Calculated properties

SrCo2(AsO4)2 in P-1 was studied in HSE06, where its calculated lowest direct bandgap equals 4.11 eV.